1. a bilayer of MoSiGeN4 (N-Si-N-Mo-N-Ge-N from the bottom) on WSi2N4 in AbBcBbA CbBaBbC stacking, sites lettered from the bottom, anions in capitals, strained to a common lattice: HSE06-D3(BJ) on r2SCAN+rVV10 geometries (remark: not checked against measurements; sensitive to the layer spacing, which this method didn't relax) energy relative to the AbBcBbA BaAcAaB stacking 65.91 meV per unit cell